Calculated properties

At the r2SCAN, for its lowest face level, GeO8Zr3 (space group No. 121) shows a specific surface energy of 1.34 J/m^2.
According to r2SCAN, for its lowest face, V6SiC4 (space group Cmcm) has a specific surface energy of 1.75 J/m^2 and a work function Φ of 4.38 eV.
At the r2SCAN+rVV10, for its lowest face level, Ge2Sc5Se2 (space group No. 64) shows a specific surface energy of 0.74 J/m^2 and a work function Φ of 3.56 eV.
According to r2SCAN+U, for its lowest face, Mn13Al4Ge2Sb2O28 (space group C2/m) has a specific surface energy of 0.39 J/m^2 and an ionisation energy (IE) for this crystal face of 5.34 eV.